formula	method	remark	result
a-Si31.2Al3.9O58.4N6.5	r2SCAN+rVV10	a learned potential made the glass	material density 2.480 g/cm³; Young's modulus of elasticity 93.823 GPa; cation coordination number (mean) 3.981; mean bond length 1.650 Å; formation energy relative to the pure elements -2.731 eV per atom
a-Hf-Ba-Ti-O (cation ratio Hf:Ba:Ti = 51:28:21)	r2SCAN+rVV10	a learned potential made the glass	material density 6.87 g/cm³
Fe-B-Ge metallic glass (23 at.% B and 6 at.% Ge, balance Fe)	r2SCAN	a learned potential made the glass	material density 7.315 g/cm³; average number of nearest neighbors per atom 11.89; mean bond length 2.460 Å; formation energy relative to the pure elements 0.002 eV per atom
a-Si-Se-Ge-Te (26 at.% Se, 16 at.% Ge and 14 at.% Te, balance Si)	r2SCAN+rVV10	a learned potential made the glass	material density 3.902 g/cm³; Young's modulus of elasticity 43.713 GPa; average number of nearest neighbors per atom 3.207; mean bond length 2.413 Å; formation energy relative to the pure elements -0.041 eV per atom
a-Sn-Zn-Hf-O (cation ratio Sn:Zn:Hf = 66:27:7)	r2SCAN+rVV10	a learned potential made the glass	material density 6.634 g/cm³; Young's modulus of elasticity 126.913 GPa; cation coordination number (mean) 5.541; mean bond length 2.059 Å; formation energy relative to the pure elements -1.871 eV per atom
amorphous In59Al33Si8 oxide	r2SCAN+rVV10	a learned potential made the glass	material density 5.49 g/cm³
a-Ga-Al-Sn-O (cation ratio Ga:Al:Sn = 65:29:6)	r2SCAN+rVV10	a learned potential made the glass	material density 4.88 g/cm³
amorphous Si37B27Al24Zn12 oxide	r2SCAN+rVV10	a learned potential made the glass	material density 2.628 g/cm³; Young's modulus of elasticity 65.298 GPa; cation coordination number (mean) 3.855; mean bond length 1.662 Å; formation energy relative to the pure elements -2.762 eV per atom